First-principles data

hexagonal Ti3V2Ge3 (P63/mcm, hexagonal) was studied in DFT-r2SCAN, where its maximum local magnetic moment equals 1.10 μB, its μ_0M equals 0.00 T, its absolute spin polarisation at the Fermi level equals 0.00 % and its min(E_non-FM) − E_FM equals -51 meV per magnetic atom.
Within r2SCAN+U, orthorhombic RbFeF3 (Cmmm, orthorhombic) is found to have a maximum local magnetic moment of 3.49 μB, a μ_0M of 0.00 T and a min(E_non-FM) − E_FM of -37 meV per magnetic atom. As measured, RbFeF3 (Pm-3m) has an ordered moment of 4.6 μB (for Fe). As measured, RbFeF3 (phase not stated) has a saturation moment per atom of 0.103 μB (1.46 K, weak spontaneous moment).
Within DFT-r2SCAN, NiTaO4 (P2/c) (remark: the magnetic order is undecided) is found to have a maximum local magnetic moment of 0.89 μB, a μ_0M of 0.19 T and a min(E_non-FM) − E_FM of 0.0 meV per magnetic atom.
Within DFT-r2SCAN, Rh2FeSn (I4/mmm) is found to have a maximum local magnetic moment of 3.39 μB, a μ_0M of 0.81 T, an absolute spin polarisation at the Fermi level of 8 % and a min(E_non-FM) − E_FM of 127 meV per magnetic atom. In the lab, it shows a saturation moment per atom of 0.925 μB (tetragonally distorted Heusler, 4.2 K).
Within r2SCAN+rVV10, Li4Rh8SbTe3 (Pm-3m) is found to have a maximum local magnetic moment of 0.41 μB, a μ_0M of 0.17 T, an absolute spin polarisation at the Fermi level of 26 % and a min(E_non-FM) − E_FM of 14 meV per magnetic atom.
tetragonal Ca2NiO3Br (P4/nmm, tetragonal) was studied in r2SCAN+U+rVV10 (remark: the magnetic order is undecided), where its maximum local magnetic moment equals 1.08 μB, its μ_0M equals 0.11 T, its absolute spin polarisation at the Fermi level equals 100 % and its min(E_non-FM) − E_FM equals 0.0 meV per magnetic atom.
Within DFT-r2SCAN, Ni5Pd2 (Ibam) is found to have a maximum local magnetic moment of 0.90 μB, a μ_0M of 0.62 T, an absolute spin polarisation at the Fermi level of 75 % and a min(E_non-FM) − E_FM of 51 meV per magnetic atom.
Within DFT-r2SCAN, tetragonal FeAl2B2 (P4/mbm, tetragonal) (remark: the magnetic order is undecided) is found to have a maximum local magnetic moment of 0.72 μB, a μ_0M of 0.00 T, an absolute spin polarisation at the Fermi level of 0.00 % and a min(E_non-FM) − E_FM of -3 meV per magnetic atom.
Within DFT-r2SCAN, trigonal In36TcTe18Se17 (P3m1, trigonal) (remark: the magnetic order is undecided) is found to have a maximum local magnetic moment of 2.77 μB, a μ_0M of 0.01 T and a min(E_non-FM) − E_FM of 0.0 meV per magnetic atom.
triclinic Sc7W12ReO48 (P1, triclinic) was studied in DFT-r2SCAN (remark: the magnetic order is undecided), where its maximum local magnetic moment equals 0.92 μB, its μ_0M equals 0.02 T and its min(E_non-FM) − E_FM equals 0.0 meV per magnetic atom.
Within DFT-r2SCAN, orthorhombic V16Se15S (Fmm2, orthorhombic) is found to have a maximum local magnetic moment of 2.38 μB, a μ_0M of 0.00 T and a min(E_non-FM) − E_FM of -241 meV per magnetic atom.
triclinic LiNi3O4 (P-1, triclinic) was studied in DFT-r2SCAN (remark: the magnetic order is undecided), where its maximum local magnetic moment equals 1.61 μB, its μ_0M equals 0.17 T, its absolute spin polarisation at the Fermi level equals 100 % and its min(E_non-FM) − E_FM equals -63 meV per magnetic atom.
FeGaGe (I4mm) was studied in DFT-r2SCAN, where its maximum local magnetic moment equals 1.86 μB, its μ_0M equals 0.00 T, its absolute spin polarisation at the Fermi level equals 0.00 % and its min(E_non-FM) − E_FM equals -54 meV per magnetic atom.
monoclinic In31OsTe16S32 (Cm, monoclinic) was studied in r2SCAN+rVV10 (remark: the magnetic order is undecided), where its maximum local magnetic moment equals 0.39 μB, its μ_0M equals 0.00 T and its min(E_non-FM) − E_FM equals 0.0 meV per magnetic atom.
Within r2SCAN+U, monoclinic Li2Mn5F12 (C2/m, monoclinic) (remark: the magnetic order is undecided) is found to have a maximum local magnetic moment of 4.28 μB, a μ_0M of 0.00 T and a min(E_non-FM) − E_FM of -9 meV per magnetic atom.
Within DFT-r2SCAN, orthorhombic Co2Ir (Cmcm, orthorhombic) is found to have a maximum local magnetic moment of 2.04 μB, a μ_0M of 1.44 T, an absolute spin polarisation at the Fermi level of 40 % and a min(E_non-FM) − E_FM of 102 meV per magnetic atom.